Calculated properties

Hf₂ZrAuN (space group P4/mmm); PET-OMat-S (machine-learned potential); compression modulus 168 GPa
ordered W₀.₇₅Mo₀.₂₅S₂ (space group P-6m2), neutral antisite W on the Mo sublattice (W_Mo), 48-atom supercell, elemental reference states; r2SCAN+D3(BJ); energy of formation 0.20 eV